Simulation summary

Formula & Symmetry & Case & Theory & Result \\
\hline
trigonal GeSi5 & P3m1, #156 & - & PBE & E_f 0.02 eV/atom \\
rhombohedral CoNiSi4 & R-3m, #166 & - & PBE & density of states within about 0.4 eV of the Fermi energy 0.186 states/eV per atom \\
rhombohedral Al4P3Sb & R3m, #160 & - & PBE & unit cell dimension a 4.015 Å; lattice constant c 39.51 Å \\
orthorhombic Ti2GeSi3 & C2221, #20 & As_Ge center, sublattice concentration 1/4 & SevenNet-l3i5 (machine-learned potential) & substitution energy -0.11 eV \\